Computed values

Q: What does DFT (PBEsol) give for SnHf2SiO8 in Pm (remark: doubtful: the cell and its end members may not have kept one structure)?
A: The mixing energy relative to HfSnO4 and HfSiO4 in the Pmn21 structure is 19.49 meV per atom.